Simulation summary

compound  symmetry  system  functional  remark  result
the reaction CH2OH* → CH2* + OH* on Si-terminated HfSi(210) (axes b < c < a)  -  -  RPBE//rev-vdW-DF2  -  reaction barrier measured from the adsorbed reactant 0.48 eV
CH3CH2CCHCCHCH on Co/Si-terminated CoSi2(110)  -  -  rev-vdW-DF2  this method missed its lab check  ΔE_f [CH4(g)/H2(g) reference] 5.60 eV
post-reaction complex of the ligand exchange Si(CH3)2(OCH3)2 + Al(CH3)3 → Si(CH3)3(OCH3) + Al(CH3O)(CH3)2 in the gas phase  -  2S+1 = 1  PBE0-D3(BJ)//ωB97X-D3(BJ)  not checked against measurements  ΔH_298 with respect to the isolated reactants -115.0 kJ/mol
amorphous oxide of Ga and Zn in the atomic ratio 1:5  -  Zn atom (bonded to 3 O; to 4 O without the defect; 3.59 Å from the defect) at interstitial H (charge -1; as H on metal; nearest metals Zn at 1.6 Å, Zn at 1.7 Å, Zn at 3.1 Å, Zn at 3.5 Å and Ga at 3.5 Å)  DFT (r2SCAN)  such values missed their lab check; a learned potential made the glass; usually not the lowest form at this charge; includes a lasting rearrangement of the glass  ⁶⁷Zn quadrupole coupling constant (C_Q) 52.8 MHz; quadrupolar asymmetry parameter η_Q 0.36
C dangling bond with three Si back-bonds where B replaces the C, near an Al2O3/4H-SiC(0001) interface  -  in the 4H-SiC, 1.1 Å away from interface 2 with Al2O3, C face (000-1)  hybrid DFT (HSE06)  one site in one model; this method missed its lab check  +1/0 CTL referenced to the 4H-SiC VBM 0.20 eV; 0/-1 CTL referenced to the 4H-SiC VBM 1.87 eV; -1/-2 CTL referenced to the 4H-SiC VBM 2.59 eV
rutile SnO2  P42/mnm  technetium substituting for tin, charge 0, spin 3/2, about D2h symmetry, nucleus: Tc with 6 O at 2.02 to 2.03 Å, part of the defect and with the most spin  DD-PBE0 on HSE06 geometries  -  Voronoi spin population of the atom 2.446 electrons
amorphous Ga2O3  -  Ga atom (bonded to 4 O; 3.45 Å from the defect) at interstitial H (charge +1; as a hydroxyl; nearest metals Ga at 2.4 Å, Ga at 2.4 Å, Ga at 2.5 Å, Ga at 2.5 Å and Ga at 2.6 Å)  LAK on r²SCAN geometries  such values missed their lab check; a learned potential made the glass; the sign means little, as η is near 1  ⁷¹Ga NMR quadrupolar coupling parameter C_Q 18.8 MHz
bare α-Al2O3(0001)  -  reaction SiH4 → SiH3* + H* (dissociative adsorption), 1.37 nm² surface cell  r²SCAN+rVV10  not checked against measurements; other bonds change too  relative energy of the product (non-interacting reactants taken as zero) -2.13 eV
vacuum-separated ZrO2 (-111) slab containing 6 cation layers and constructed from the monoclinic structure (space group P21/c)  -  2×1 cell, bare, 2 La on Zr sites and 1 O vacancy per 89 Å² cell, dopants in the outermost cation layer  r²SCAN+rVV10  not checked against measurements  layer-resolved mean bond-vector change on doping, cation layer 1 from the dopant side 0.34 Å; layer-resolved mean bond-vector change on doping, cation layer 2 from the dopant side 0.08 Å; layer-resolved mean bond-vector change on doping, cation layer 3 from the dopant side 0.02 Å; layer-resolved mean bond-vector change on doping, cation layer 4 from the dopant side 0.01 Å; layer-resolved mean bond-vector change on doping, cation layer 5 from the dopant side 0.00 Å; layer-resolved mean bond-vector change on doping, cation layer 6 from the dopant side 0.00 Å
CH3CH(CH3)O_ads on platinum (111)  -  -  optB88-vdW//rev-vdW-DF2  the same calculation in rev-vdW-DF2 missed its lab check  formation energy taking CH4(g), H2O(g) and H2(g) as reference states 2.15 eV
Rh(EtCp)(cod) adsorbed on Rh(211) precovered with 7.9 O per nm²  -  1.78 nm² cell, cod: 1,5-cyclooctadiene  RPBE//rev-vdW-DF2  the same calculation in rev-vdW-DF2 missed its lab check on clean surfaces  ΔE_ads (negative for stable adsorption) 0.20 eV
amorphous oxide of In and Ga in the atomic ratio 1:2  -  O atom (bonded to 3 Ga at 1.84 to 1.88 Å), quenched structure 4, no defects  HSE06 on r²SCAN geometries  such values missed their lab check; a learned potential made the glass  NQCC C_Q for ¹⁷O 5.91 MHz
clean Ge(111)-2×2 adatom surface  -  reaction GeCl4(g) → GeCl3* + Cl* (dissociative adsorption; GeCl3 goes to the Ge rest atom and Cl to the Ge adatom) at an adatom and the nearest rest atom (bare Ge and bare Ge), surface cell area 1.66 nm²  RPBE//r²SCAN+rVV10  r2SCAN+rVV10 missed its lab check on barriers; the saddle may be that of another motion  activation barrier relative to the adsorbed state 0.02 eV; transition-state energy relative to the separated reactants 0.52 eV; activation energy of the reverse reaction 1.49 eV; overall energy barrier (largest rise from any state to a later one) 0.52 eV
clean (110) GaP  -  reaction InCH3(g) → InCH3* (adsorption of a growth species), 1.25 nm² surface cell  HSE06-D3(BJ)//r²SCAN+rVV10  its k-points omit Γ, so the gap may be too wide  calculated HOMO–LUMO gap of the slab, surface states included, before adsorption 2.34 eV; energy of the highest occupied slab level before adsorption, vacuum-referenced -6.03 eV; lowest empty level of the slab prior to adsorption, with respect to the vacuum level -3.69 eV; calculated gap of the thin slab including surface states, with the molecule adsorbed 2.30 eV; highest occupied state of the adsorbate-covered slab, with respect to vacuum -5.64 eV; slab LUMO energy with the molecule adsorbed, vacuum-referenced -3.35 eV
tetragonal SrTiO3  I4/mcm  Na on Sr's site next to interstitial H, charge 0, atom: Na with 1 H at 2.21 Å, 10 O at 2.41 to 3.05 Å and 2 Ti at 3.05 to 3.07 Å, part of the defect  r²SCAN ΔSCF  such values missed their lab check, which had only other elements  ΔE_B(Na 1s) relative to Na_Sr (q = -1) -0.14 eV; initial-state contribution to the Na 1s core-level shift relative to substitutional Na on the Sr site in charge state -1 0.03 eV; final-state contribution to the Na 1s core-level shift relative to Na on the Sr site in charge state -1 -0.17 eV
GaAs  F-43m  P substituting for Ga at the Ga core of a 30° Shockley partial, Burgers vector 1/6⟨112⟩, line along ⟨110⟩, glide plane (111), core structure: glide set, with its core atoms paired along the line, one defect per 16.0 Å of line  DFT (r2SCAN)  -  shortest bond length of P at the dislocation core in the +2 charge state 2.34 Å; Löwdin charge on P at the dislocation core in charge state +2 0.19 e; separation between the most favourable binding site and the centre of the dislocation core in charge state +2 0.8 Å; excess Voronoi volume of its most stable site in the clean dislocation core, for charge state +2 -0.4 %
beryllium and titanium co-doped zinc blende AlN, 16.7 at.% Be and 16.7 at.% Ti on the cation sublattice  -  0 GPa, Al32Be8Ti8N48 quasirandom supercell, single configuration  r²SCAN+rVV10  not checked against measurements  total energy difference with respect to the wurtzite phase 43.4 meV per formula unit
amorphous oxide of In and Zn in the atomic ratio 2:1  -  O atom (neighbours In at 2.07 Å (which has 5 O), In at 2.10 Å (5 O), In at 2.13 Å (5 O); 2.63 Å from the defect) at an O vacancy (charge 0; the missing O was bonded to 3 In and 1 Zn; nearest metals In at 1.6 Å, In at 2.1 Å, In at 2.4 Å, Zn at 2.7 Å and In at 3.7 Å), broadening of 1 eV, energy axis shifted so the ZnO peak matches experiment  r²SCAN with half a core hole  such values missed their lab check; a learned potential made the glass; it may ionize in a larger cell  oxygen K-edge XAS onset (0.25 Mb cross-section threshold) 531.02 eV; O K-edge XAS centroid (528–548 eV) 538.26 eV; oxygen K-edge absorption peak energy (1st of 6 peaks) 532.8 eV; energy position of oxygen K-edge XANES peak 2 of 6 534.7 eV; O K-edge absorption peak energy (3rd of 6 peaks) 536.6 eV; O K-edge XANES peak energy (peak 4 of 6) 539.9 eV
the gas-phase dissociation SbMe2(OSiMe3) → SbMe(OSiMe3) + CH3  -  -  PBE0-D3(BJ)//ωB97X-D3(BJ)  not checked against measurements  dissociation energy at 0 K 2.48 eV
reconstructed adsorbate-free β-Si3N4(0001)  -  one impact of a neutral 5 eV H atom, normal impact, 0.1 Å off the highest Si site, straight-line path 0.10 Å from an Si 0.6 Å beneath the top and 1.66 Å from an N at the top, slab temperature 0 K, depth zero at the host's top atom, positive beneath and negative above it  r²SCAN molecular dynamics  one trajectory, not a mean  PE gain (t = 0.3 fs) -0.05 eV; PE gain (t = 2.3 fs) -0.11 eV; PE gain (t = 4.3 fs) -0.19 eV; PE gain (t = 6.4 fs) 1.87 eV; PE gain (t = 7.6 fs) 4.85 eV; PE gain (t = 10.1 fs) 0.00 eV
amorphous Ga-Zn oxide (Ga:Zn = 2:1)  -  Zn atom (bonded to 4 O; 3.21 Å from the defect) at an O vacancy holding two H (charge +2; as one H on metal and a hydroxyl; the missing O was bonded to 2 Ga and 1 Zn; nearest metals Ga at 1.8 Å, Ga at 1.9 Å, Zn at 3.2 Å, Ga at 3.4 Å and Ga at 3.5 Å)  DFT (r2SCAN)  such values missed their lab check; a learned potential made the glass; the sign means little, as η is near 1  ⁶⁷Zn quadrupole coupling constant (C_Q) 11.6 MHz; quadrupolar asymmetry parameter η_Q 0.91
SiH2I2* on Si-terminated tetragonal WSi2(112) with W* preadsorbed at 18.5 nm⁻²  -  1.24 nm² surface supercell  rev-vdW-DF2  an adsorbed state may be short-lived; it may split as it lands; the layer is metastable  closest I(ads)–W(surf) contact 2.73 Å; largest I-Si bond length inside the adsorbate 2.63 Å; largest Si-H bond length inside the adsorbate 1.51 Å
gas-phase ion-pair formation e⁻ + SeMe(NiPr2) → Se(NiPr2)⁺ + CH3⁻ + e⁻  -  -  ωB97M-V//ωB97X-D3(BJ)  not checked against measurements  0 K thermochemical threshold energy 9.43 eV
RuAl  Pm-3m  V_Al–Br complex, Br coordinated by 8 Ru and 6 Al, vacancy formation energy included, Br from HBr releasing H2, removed Al referenced to elemental Al  r²SCAN+rVV10 on rescaled r²SCAN geometries  not checked against measurements  dissolution energy neglecting zero-point vibrations 4.61 eV; solution energy with zero-point vibrational energy (ZPVE) evaluated at the r2SCAN level 4.61 eV